| Compound | Symmetry | Case | Theory | Remark | Result |
|---|---|---|---|---|---|
| Zr₄Zn₂S | C2/m | (100) surface plane, 8.9 Å thin film | HSEsol | - | E_vac − EF 3.68 eV |
| Rb₂SiH₅F | I4mm | - | HSEsol | - | theoretical Eg^dir 4.012 eV |
| Fe2Co3Ni4 | C2/m | (100) surface, 10.0 Å film | DFT (r2SCAN) | - | near-Fermi-level density of states (DOS, window half-width ≈ 0.2 eV) 0.720 states/eV per atom; spin polarization P close to the Fermi level -62.63 %; maximum site-projected spin moment 3.072 μ_B |
| PdZrSb₂ | P4/nmm | (100) surface plane, 4.2 Å thin film | HSE12s+SOC | doubtful: it includes the strain energy of another functional's geometry | surface energy γ 0.78 J/m^2 |
| WMo₂S₃Se₃ | P3m1 | vanadium-on-molybdenum substitution (next to 3 S and 3 Se), 1-in-8 replacement | HSE06+D3(BJ) | - | theoretical highest occupied to lowest unoccupied eigenvalue gap 0.000 eV |
| Mg9Si5 | P63/m | As substituting for Si (site 1 of 3), 1 in 10 | DFT (r2SCAN) | - | lattice parameter a 7.146 Å; unit cell dimension c 12.29 Å; doped-site bond distance d_avg, averaged over the 9 nearest neighbours 2.846 Å; relative change in volume per atom 0.167 % |
| A15 Mo3Si | Pm-3n | - | MS1 | - | near-Fermi-level density of states (DOS, window half-width ≈ 0.4 eV) 0.468 states/eV per atom |
| LaPtNi₄ | Cmmm | - | hybrid DFT (HSE06) | doubtful | mean atomic volume 15.7 Å3/atom |
| NbMoO₄ | I4̄m2 | neutral oxygen vacancy (next to 2 Mo and 1 Nb), supercell of 30 atoms | DFT (PBEsol) | - | near-Fermi-level density of states (DOS, window half-width ≈ 0.4 eV) 0.346 states/eV per atom |
| Mn₂ZnC | P6₃/mmc | (101̄0) surface plane, 7.3 Å thin film | DFT (r2SCAN) | doubtful | spin polarization P close to the Fermi level -15.14 % |
| Ni₆InSb | P6̄m2 | neutral indium-on-nickel antisite (site 2 of 2), 24-atom supercell, referenced to the pure elements | DFT (r2SCAN) | - | defect formation enthalpy ΔHf 1.18 eV |
| AuGa₂ | I4/mmm | cadmium-on-gallium substitution, doped at 1 in 16, biaxially strained by -1% in the (001) plane | r2SCAN+D3(BJ) | - | near-Fermi-level density of states (DOS, window half-width ≈ 0.4 eV) 0.297 states/eV per atom |
| Ca₄Ir₄SO₁₃ | P1 | middle dopant–dopant configuration | DFT (PBEsol) | doubtful: the cells may differ in a second way, such as a distortion that only some of them made, so their differences needn't come from the stated change | near-Fermi-level density of states (DOS, window half-width ≈ 0.4 eV) 0.542 states/eV per atom |
| NbW3Mo8 | Cmmm | (010) surface, 4.7 Å film | hybrid DFT (HSE06) | - | E_vac − EF 3.91 eV |
| CaNbO₄ | P1̄ | (110) surface plane, 3.7 Å thin film | DFT (r2SCAN) | - | E_vac − E_VBM 6.25 eV |
| Ti₄Fe₄Co₁₅Au | R3m | - | BEEF-vdW | doubtful | near-Fermi-level density of states (DOS, window half-width ≈ 0.4 eV) 1.226 states/eV per atom; spin polarization P close to the Fermi level -64.82 %; maximum site-projected spin moment 2.811 μ_B |